Simulation summary

formula; symmetry; functional; remark; result
trigonal VCrAl; #156; r2SCAN meta-GGA; -; g(EF) 0.41 per eV per atom
orthorhombic YbMgSi; #62; r2SCAN meta-GGA; -; incompressibility 58 GPa
Y2ZrInO; P4/mmm; r2SCAN meta-GGA; metallic, and in good metals electrons carry most of the heat; "electronic thermal conductivity at 300 K from the Wiedemann–Franz law (PBEsol) 15 W/m-K; bulk/shear modulus ratio 1.96; speed of sound (longitudinal) 4.98 km/s; transverse acoustic velocity 2.74 km/s; average sound velocity 3.06 km/s; θD 332 K; minimum lattice thermal conductivity 0.77 W/m-K"
orthorhombic La2GeP; #63; r2SCAN+rVV10; -; "C11 132 GPa; C12 47.3 GPa; C13 57.5 GPa; C22 123 GPa; C23 31.0 GPa; C33 126 GPa"